Computed values

a regular Si atom (as a self-trapping site) near the interface of amorphous SiO2 on amorphous InGaZnO4 (layer: amorphous SiO$_{2}$, distance from interface 2: 0.4 Å, bonded atoms: 4 O) was studied in DFT-HSE06 (remark: one site in one model; shallow levels aren't counted), where its q for E$_{VBM}$ ≤ E$_{F}$ ≤ E$_{CBM}$ in a-InGaZnO$_{4}$ equals 0.00 e.